compound  symmetry  method  formation energy [eV/atom]  experimental value
tetragonal Cr$_{2}$GaGe  P4/nmm, #129  DFT (r2SCAN)  0.0  -
rhombohedral HfTi$_{2}$O$_{6}$  R$\bar{3}$m, #166  DFT (r2SCAN)  -3.2  -
tetragonal Ba$_{2}$SiP$_{4}$  I$\bar{4}$2d, #122  DFT (r2SCAN)  -1.0  -
BiIrCo2  P-3, #147  r²SCAN+rVV10  0.1  -
orthorhombic BiCd$_{2}$AuS$_{4}$  Cmmm, #65  DFT (r2SCAN)  -0.4  -
Cu2RuWO6  P1  DFT (r2SCAN)  -1.4  -
Co8Ge  I4/mmm  DFT (r2SCAN)  0.0  -
orthorhombic IrWO$_{5}$  Pnma, #62  r²SCAN+rVV10  -1.5  -
orthorhombic Pb$_{2}$ReO$_{4}$  Pbam, #55  DFT (r2SCAN)  -1.4  -
Mg6CoO8  Fm-3m  r²SCAN+U  -2.6  -
orthorhombic Sc$_{2}$SnS$_{4}$  Cmc2$_{1}$, #36  r²SCAN+rVV10  -1.7  -
monoclinic InSnSiSb  Pc, #7  r²SCAN+rVV10  0.0  -
Nb3Mn3AlSi2  P-62m  DFT (r2SCAN)  -0.5  -
monoclinic GdIn$_{2}$O$_{4}$  Cm, #8  DFT (r2SCAN)  -2.4  -
monoclinic SiSb$_{4}$  P2$_{1}$/m, #11  r²SCAN+rVV10  0.0  -
orthorhombic Hf$_{4}$Zr$_{3}$N  Cmc2$_{1}$, #36  DFT (r2SCAN)  -0.5  -
monoclinic Zn$_{2}$TiMoN$_{4}$  Pm, #6  DFT (r2SCAN)  -0.6  -
orthorhombic NbNiSi  Pnma, #62  DFT (r2SCAN)  -0.8  -
trigonal germanium(IV) selenide  P$\bar{3}$m1, #164  r²SCAN+rVV10  -0.2  GeSe2 (phase not stated): formation enthalpy = -93.2 kJ/mol (298.15 K)
YFeN2  C2/m  DFT (r2SCAN)  -1.1  -
orthorhombic Mg$_{2}$Fe$_{2}$Se$_{5}$  Pbcm, #57  r²SCAN+rVV10  -0.8  -
rhombohedral CoTcO$_{3}$  R3c, #161  DFT (r2SCAN)  -1.5  -
L12 Mg$_{3}$Sn  -  DFT (r2SCAN)  -0.1  -
hexagonal Fe$_{3}$Ni$_{2}$Si$_{3}$  P6$_{3}$/mcm, #193  DFT-PBEsol  -0.5  -